| Crystal | Symmetry | Case | Functional | Theoretical E_gap (HOMO-LUMO) [eV] |
|---|---|---|---|---|
| PdCuGaO4 | Imma | neutral antisite Cu on the Pd sublattice (CuPd), periodic cell with 28 atoms | r2SCAN+D3(BJ)-ATM | 0.000 |
| Pb3SnSe4 | Pmn2_1 | neutral antisite Sn on the Se sublattice (SnSe) (site 2 of 3), periodic cell with 32 atoms | HSE06 | 0.000 |